First-principles data

Formula; Space group; System; Theory; Remark; Result
OH-terminated α-cristobalite SiO₂(101) bearing 4.9 single Si–OH groups per square nanometer; -; "C atom (in a molecule with no bond to the surface; bonded to 3 C) of intact adsorbed benzaldehyde, adsorbate coverage of 0.61 per nm²"; r²SCAN on r²SCAN+rVV10 geometries; -; "ground-state QTAIM charge of C -0.04 e; QTAIM charge of C in the presence of the core hole, including the hole's charge -1.25 e; screening electrons gained by the adsorbate with the core hole (Bader count, which overstates charge transfer) 0.08"
Ru(0001)-(2×2) with 0.25 ML of O in hcp sites; -; "C atom (in C6H5S; bonded to H and 2 C, and to Ru of the surface; C-C 1.41 to 1.44 Å, C-surface Ru 2.36 Å) of reacted PhSH (split into C6H5S (on O and Ru) and H (on Ru)), adsorbate coverage of 0.99 per nm²"; r²SCAN on r²SCAN+rVV10 geometries; other products may be lower; "ground-state QTAIM charge of C -0.21 e; QTAIM charge of C in the presence of the core hole, including the hole's charge -1.23 e; screening electrons gained by the adsorbate with the core hole (Bader count, which overstates charge transfer) 0.86"
molybdenum; No. 229; C–vacancy complex, C adjacent to 5 Mo; r2SCAN; -; "partial charge on carbon from Bader analysis -1.30 e; C Bader volume 10.7 Å³"
pristine (0001) facet of α-phase Al₂O₃; -; "C atom (bonded to H and 2 C; one of 4 alike) of intact adsorbed benzotriazole, adsorbate coverage of 0.73 per nm²"; r²SCAN on r²SCAN+rVV10 geometries; less sure, as electrons probably drifted into a level that the hole pulls down; "QTAIM charge of C in the presence of the core hole, including the hole's charge -1.23 e; screening electrons gained by the adsorbate with the core hole (Bader count, which overstates charge transfer) 0.11"
pristine monoclinic HfO₂(001); -; "C atom (in C2H5S; bonded to 2 H, C and S) of reacted EtSH (split into C2H5S (on Hf) and H (on O)), adsorbate coverage of 0.95 per nm²"; r²SCAN on r²SCAN+rVV10 geometries; "the surface is metastable, as it has a lower form; other products may be lower"; "ground-state QTAIM charge of C 0.02 e; QTAIM charge of C in the presence of the core hole, including the hole's charge -1.05 e; screening electrons gained by the adsorbate with the core hole (Bader count, which overstates charge transfer) 0.21"
OH/H-terminated Si(100)-(2×1) (one of each per dimer, all OH on the same side of the dimer row); -; "C atom (in C12H33HfN4; bonded to 2 H, N and C; C-N 1.48 Å, C-C 1.51 Å) of reacted Hf(NEtMe)4 (turned into C12H33HfN4 (with H from the slab, on O)), adsorbate coverage of 0.42 per nm²"; r²SCAN on r²SCAN+rVV10 geometries; other products may be lower; "ground-state QTAIM charge of C 0.32 e; QTAIM charge of C in the presence of the core hole, including the hole's charge -0.78 e; screening electrons gained by the adsorbate with the core hole (Bader count, which overstates charge transfer) 0.08"
clean (111) surface of iridium; -; "C atom (in C2H5Zn; bonded to 3 H and C) of reacted ZnEt2 (split into C2H5Zn (on Ir) and C2H5 (on Ir)), adsorbate coverage of 0.98 per nm²"; r²SCAN on r²SCAN+rVV10 geometries; other products may be lower; "ground-state QTAIM charge of C 0.06 e; QTAIM charge of C in the presence of the core hole, including the hole's charge -1.08 e; screening electrons gained by the adsorbate with the core hole (Bader count, which overstates charge transfer) 0.48"
4H-carborundum; -; (B_C–P_Si) defect complex, 4H stacking, q = 0, on lattice sites C (4 × Si, d = 1.89 Å) and Si (4 × C, d = 1.88–1.89 Å); r2SCAN; -; "C Bader charge (mean of 3 atoms, 2.3 Å from defect centre) -2.48 e; Si Bader charge (mean of 3 atoms, 2.4 Å from defect centre) 2.56 e; Si Bader charge (mean of 6 atoms, 3.2 Å from defect centre) 2.73 e; Si Bader charge (mean of 2 atoms, 3.9 Å from defect centre) 2.73 e"
bare NiSi (010) substrate (Pnma axes, b < a, c); -; "C atom (in C4F6, which has no bond to the surface; bonded to F and 2 C; one of 2 alike) of reacted octafluorocyclobutane (split into C4F6 (with no bond to the surface) and 2 × F (on Si)), adsorbate coverage of 0.89 per nm²"; r²SCAN on r²SCAN+rVV10 geometries; "the thin slab distorts; the surface is metastable, as it has a lower form; other products may be lower; a charge-transfer final state, so the main line may lie higher"; "QTAIM charge of C in the presence of the core hole, including the hole's charge -0.42 e; screening electrons gained by the adsorbate with the core hole (Bader count, which overstates charge transfer) 0.76"